Calculations on stannite SnCdAg2Se4 with PET-OMat-S (machine-learned potential) yield a lowest zone-centre optic mode frequency (negative when imaginary) of 24.37 cm⁻¹.
Calculations on VPd2Zn in P4/mmm with PBEsol yield a lowest zone-centre optic mode frequency (negative when imaginary) of 110.1 cm⁻¹, a 300 K lattice-scattering resistivity in the basal plane of 18.39 μΩ·cm, a c-axis electron-phonon resistivity at 300 K of 10.96 μΩ·cm and an electronic mean free path at T = 300 K of 9.198 nm.